Computed values

Task: estimate the r2SCAN+rVV10 result for Si in dilute solid solution in Bi2MnSr (No. 139) (remark: it replaces Bi; with a chemical potential of -0.29 eV for the replaced atom).
Answer: solution energy relative to the elemental solute 0.35 eV

Task: estimate the r2SCAN meta-GGA result for Si in dilute solid solution in Cr3Nb3N (No. 227) (remark: it replaces Cr; with a chemical potential of 0.0 eV for the replaced atom).
Answer: solution energy relative to the elemental solute -2.16 eV

Q: What does r2SCAN meta-GGA give for Fe in dilute solid solution in alpha-Ta2C (remark: it replaces Ta; with a chemical potential of -0.64 eV for the replaced atom)?
A: The solution energy relative to the elemental solute is 1.79 eV.

Q: What does r2SCAN meta-GGA give for a dilute Au solute in Mn5SiB2 (I4/mcm) (remark: it replaces Si; with a chemical potential of -1.13 eV for the replaced atom)?
A: The solution energy relative to the elemental solute is 1.84 eV.